Cd1 Te1(010) surface (Pbca, orthorhombic), 9.2 Å film
functional: HSE06 hybrid DFT
theoretical band gap: 2.4 eV
experiment: bulk Cd1 Te1 (phase not stated): band gap 1.44 eV (300 K, direct; zincblende and wurtzite not distinguished)